First-principles data

Crystal  Case  Functional  Remark  Log10 of the desorption rate constant in s⁻¹ (200 °C)  Log10 of the desorption rate constant in s⁻¹ (300 °C)  Log10 of the desorption rate constant in s⁻¹ (400 °C)
NO adsorbed on the Ru (10-15) facet  -  detailed balance with unit sticking on RPBE//rev-vdW-DF2  the same calculation in rev-vdW-DF2 missed its lab check on binding energies  -6.4  -2.3  0.5
CH2CCCCH2 adsorbed on Ru/Si-terminated CsCl-type RuSi(110)  -  detailed balance with unit sticking on rev-vdW-DF2  this method missed its lab check on binding energies  -6.6  -2.1  1.0
MoO$_{2}$Br$_{2}$/MoSi$_{2}$(10-11) (hexagonal phase, Si termination)  -  detailed balance with unit sticking on optB88-vdW//rev-vdW-DF2  the same calculation in rev-vdW-DF2 missed its lab check on binding energies  -17.2  -11.0  -6.7
Ir(acac)(CO)2 adsorbed on Al/Ir-terminated IrAl(110)  acac: acetylacetonate  detailed balance with unit sticking on rev-vdW-DF2  this method missed its lab check on binding energies  -9.5  -4.6  -1.1
TiCl4 adsorbed on Al-terminated γ-TiAl(110)  -  detailed balance with unit sticking on RPBE//rev-vdW-DF2  the same calculation in rev-vdW-DF2 missed its lab check on binding energies  4.6  6.8  8.3
Al bearing 3 CH$_{3}$CH(CH$_{2}$)CH$_{3}$ ligands, adsorbed on the mixed Al–Co-terminated (110) facet of CoAl  -  detailed balance with unit sticking on optB88-vdW//rev-vdW-DF2  the same calculation in rev-vdW-DF2 missed its lab check on binding energies; some starts fell apart, so it may be short-lived  -1.0  2.5  5.0
NH3 adsorbed on Ni(111)  -  detailed balance with unit sticking on RPBE//rev-vdW-DF2  the same calculation in rev-vdW-DF2 missed its lab check on binding energies  11.1  11.8  12.2
Al(CH$_{3}$)$_{2}$Br adsorbed on the Mo (111) facet  -  detailed balance with unit sticking on optB88-vdW//rev-vdW-DF2  the same calculation in rev-vdW-DF2 missed its lab check on binding energies  -15.3  -9.4  -5.3
AlH2(iPr-amd) adsorbed on Co(0001)  iPr-amd: N,N'-diisopropylacetamidinate  detailed balance with unit sticking on rev-vdW-DF2  this method missed its lab check on binding energies  -2.6  1.3  4.0
AlHI$_{2}$ adsorbed on the Al/Rh termination of RhAl(110)  -  detailed balance with unit sticking on r2SCAN+rVV10//rev-vdW-DF2  the same calculation in rev-vdW-DF2 missed its lab check on binding energies; a bond is so stretched that an adsorbate may be little more than its pieces; some starts fell apart, so it may be short-lived  -19.0  -12.8  -8.4
Al bearing 3 N(CH$_{3}$)$_{2}$ ligands, adsorbed on the mixed Al–Ni-terminated (110) facet of NiAl  -  detailed balance with unit sticking on optB88-vdW//rev-vdW-DF2  the same calculation in rev-vdW-DF2 missed its lab check on binding energies  -8.6  -3.7  -0.4
CH$_{3}$CHCH$_{2}$ adsorbed on the Cu (111) facet  -  detailed balance with unit sticking on r2SCAN+rVV10//rev-vdW-DF2  the same calculation in rev-vdW-DF2 missed its lab check on binding energies  9.7  10.8  11.5
Co(Me-amd)2 adsorbed on Si-terminated CoSi2(111)  Me-amd: N,N'-dimethylacetamidinate  detailed balance with unit sticking on rev-vdW-DF2  this method missed its lab check on binding energies  -19.1  -11.7  -6.6
CHCF adsorbed on the Ir (111) facet  -  detailed balance with unit sticking on RPBE//rev-vdW-DF2  the same calculation in rev-vdW-DF2 missed its lab check on binding energies  -13.3  -7.9  -4.2
atomic Br adsorbed on Si-terminated C54-TiSi2(111)  -  detailed balance with unit sticking on r2SCAN+rVV10//rev-vdW-DF2  the same calculation in rev-vdW-DF2 missed its lab check on binding energies  -16.6  -11.3  -7.6
ScI$_{3}$ adsorbate on a Sc/Si-terminated ScSi(010) slab (bulk axes c < a < b)  -  detailed balance with unit sticking on RPBE//rev-vdW-DF2  the same calculation in rev-vdW-DF2 missed its lab check on binding energies  -12.1  -7.0  -3.4
SiHCl3 adsorbed on Si-terminated Mo3Si(110)  -  detailed balance with unit sticking on r2SCAN+rVV10//rev-vdW-DF2  the same calculation in rev-vdW-DF2 missed its lab check on binding energies  10.9  11.7  12.2
CH$_{3}$I* on Si-terminated NiSi$_{2}$(111)  -  detailed balance with unit sticking on optB88-vdW//rev-vdW-DF2  the same calculation in rev-vdW-DF2 missed its lab check on binding energies  10.8  11.4  11.8
HI adsorbed on Si-terminated PtSi(011) (axes b < a < c)  -  detailed balance with unit sticking on optB88-vdW//rev-vdW-DF2  the same calculation in rev-vdW-DF2 missed its lab check on binding energies; some starts fell apart, so it may be short-lived  11.2  11.6  11.9
CH$_{4}$* on Al-terminated Al$_{3}$Ti(110)  -  detailed balance with unit sticking on optB88-vdW//rev-vdW-DF2  the same calculation in rev-vdW-DF2 missed its lab check on binding energies  11.2  11.3  11.3
HI adsorbed on the Ni/Si termination of NiSi(111)  -  detailed balance with unit sticking on rev-vdW-DF2  this method missed its lab check on binding energies; some starts fell apart, so it may be short-lived  10.8  11.4  11.8
Al(acac)(CH3)2 adsorbed on Al-terminated RuAl(100)  acac: acetylacetonate  detailed balance with unit sticking on optB88-vdW//rev-vdW-DF2  the same calculation in rev-vdW-DF2 missed its lab check on binding energies  -9.4  -4.2  -0.6
WH2Cp2 adsorbed on W(110)  -  detailed balance with unit sticking on optB88-vdW//rev-vdW-DF2  the same calculation in rev-vdW-DF2 missed its lab check on binding energies; some starts fell apart, so it may be short-lived  -33.9  -24.9  -18.5
CH$_{2}$NH adsorbed on θ-CuAl$_{2}$(001) with Al termination  -  detailed balance with unit sticking on RPBE//rev-vdW-DF2  the same calculation in rev-vdW-DF2 missed its lab check on binding energies  -1.5  1.9  4.2
SiH$_{3}$CH$_{3}$ adsorbate on IrSi(011) with Si termination, indexed with axes b < a < c  -  detailed balance with unit sticking on optB88-vdW//rev-vdW-DF2  the same calculation in rev-vdW-DF2 missed its lab check on binding energies  11.3  11.9  12.3
SiHI$_{3}$ adsorbed on the Si-terminated TiSi(210) surface (b < c < a)  -  detailed balance with unit sticking on RPBE//rev-vdW-DF2  the same calculation in rev-vdW-DF2 missed its lab check on binding energies; an adsorbate has partly split; some starts fell apart, so it may be short-lived  12.3  13.1  13.6
cyclo[C(CH3)CH2CH2CH2CH] adsorbed on Si-terminated ZrSi2(021) (axes c < a < b)  -  detailed balance with unit sticking on optB88-vdW//rev-vdW-DF2  the same calculation in rev-vdW-DF2 missed its lab check on binding energies  7.2  9.1  10.3
CHCOH adsorbed on Rh(211)  -  detailed balance with unit sticking on optB88-vdW//rev-vdW-DF2  the same calculation in rev-vdW-DF2 missed its lab check on binding energies  -20.0  -13.3  -8.7